Within rev-vdW-DF2, NH adsorbed on the mixed aluminum/nickel-terminated (110) face of NiAl already covered with 7.5 Al(CH3) species per square nanometer (0.94 nm² cell) (remark: an adsorbed state may be short-lived) is found to have a shortest N–Ni bond length between adsorbate and surface of 2.01 Å, a shortest N–Al bond length between adsorbate and surface of 2.01 Å and a N–H bond length in the adsorbate of 1.02 Å.